Calculated properties

BOC(CH3)(CHC(CH3)(O))_ad → acac_ad + B_ad on iridium (211), acac: acetylacetonate
functional: optB88-vdW//rev-vdW-DF2
remark: the same calculation in rev-vdW-DF2 missed its lab check
activation barrier from the adsorbed reactant: 1.13 eV

dissociation of adsorbed AlI2 into AlI* and I* on Al-terminated Al3Ta(110)
functional: optB88-vdW//rev-vdW-DF2
remark: the same calculation in rev-vdW-DF2 missed its lab check; the top lies below the separated reactants or products
activation barrier from the adsorbed reactant: 0.31 eV

splitting of surface-bound Al(C2H5)(acac) into Al(C2H5) and acac adsorbates on the NiAl(110) surface terminated by aluminum and nickel, acac: acetylacetonate
functional: r2SCAN+rVV10//rev-vdW-DF2
remark: the same calculation in rev-vdW-DF2 missed its lab check
activation barrier from the adsorbed reactant: 1.22 eV

dissociation of adsorbed SiH3Cl into SiH3* and Cl* on Si-terminated TaSi2(10-12)
functional: RPBE//rev-vdW-DF2
remark: it probably has a faster way to split
activation barrier from the adsorbed reactant: 0.27 eV
energy of the transition state relative to the gas-phase reactant: 0.08 eV

reaction C6H6* → cyclo[CCHCHCHCHCH]* + H* on Si-terminated tetragonal MoSi2(112)
functional: r2SCAN+rVV10//rev-vdW-DF2
remark: the same calculation in rev-vdW-DF2 missed its lab check
activation barrier from the adsorbed reactant: 1.35 eV
energy of the transition state relative to the gas-phase reactant: 0.40 eV

IrAl(110) surface reaction AlH(N(CH3)3) → Al(N(CH3)3) + H (Al/Ir termination, all species adsorbed)
functional: rev-vdW-DF2
remark: this method missed its lab check; a bond is so stretched that an adsorbate may be little more than its pieces
activation barrier from the adsorbed reactant: 0.08 eV

*MoO2(NH3) → *MoO2 + *NH3 on β-Mo2N(001) (Mo/N-terminated)
functional: RPBE//rev-vdW-DF2
activation barrier from the adsorbed reactant: 0.67 eV

acetylacetonate release AlH(acac)* → AlH* + acac* on ruthenium (0001), acac: acetylacetonate
functional: optB88-vdW//rev-vdW-DF2
remark: the same calculation in rev-vdW-DF2 missed its lab check
activation barrier from the adsorbed reactant: 1.46 eV